DFT results

At the r²SCAN level, rhombohedral Mg$_{3}$Sb$_{2}$O$_{8}$ (No. 166) shows a static dielectric constant of 9.9.
According to rVV10, Ba4Cl3FAt4 (I-42m) has an effective mass of electrons of 0.44 m₀.
According to r²SCAN, Ge3S2Se (Cmcm) has a ρ$_{calc}$ of 4.661 g cm⁻³, an average nearest-neighbour interatomic distance of 2.474 Å, a lattice constant a of 5.508 Å, a unit-cell edge length b of 16.87 Å, a c-axis lattice parameter of 5.536 Å and an average Ge-site bond length (6 nearest neighbors) of 2.786 Å.
At the rigid-ion Morse (force field) level, monoclinic scandium tin oxide Sc$_{2}$Sn$_{2}$O$_{7}$ (No. 12) shows a max. Γ phonon freq. (computed cell) of 983.2 cm^-1.
According to B3LYP+SOC, orthorhombic Ga$_{3}$InAs$_{2}$Sb$_{2}$ (No. 38) (at p = 2 GPa) has a cell volume per atom of 27.7 Å³/atom.
At the SevenNet-l3i5 (machine-learned potential) level, rhombohedral intermetallic Ta$_{4}$Mo (No. 166) shows a VRH shear modulus G of 28.59 GPa, an isotropic Young's modulus in the Voigt–Reuss–Hill (VRH) scheme of 82.02 GPa, a C11 of 243.3 GPa, a C12 of 191.0 GPa, a C13 of 187.9 GPa and a C33 of 256.8 GPa.
According to PBEsol, orthorhombic zirconium molybdate (uniaxially strained by +2% along [010]) (remark: without LO-TO splitting) has a top zone-centre optical mode of 997 cm^-1.
At the PBEsol level, tetragonal strontium calcium indium nitride Sr$_{2}$CaInN (No. 123) shows a C33 of 85.35 GPa, a C44 of 35.38 GPa, a ħω_p (directional average) of 2.783 eV, a ħω_p,ab of 2.602 eV, a ħω_p,c of 3.114 eV and a direction-averaged ρλ of 19.97 10⁻¹⁶ Ω m².